First-principles data

Task: estimate the r2SCAN+rVV10 result for initially bare Au(100), after adsorbing 11.9 Br per nm² (1.34 nm² cell) (remark: a rebuilt layer, which a real surface needn't reach; from a provisional projection).
Answer: bond-averaged Br-Au ICOHP for added Br atoms with Au coordination number 2 -1.69 eV and average Br–Au ICOBI of added Br atoms coordinated to 2 Au 0.30